HSE06 predicts that the I1 Mg1 P1 Zn1(11-20) surface (P3m1, No. 156) (6.4 Å slab) has a theoretical band gap of 2.49 eV.